[DFT (LDA)] Na4 O8 S1 Se1 (space group #22): volume per atom = 12.6 Å3/atom